formula	symmetry	theory	static dielectric constant ε0
K2FCl	R-3m	PBEsol	6.1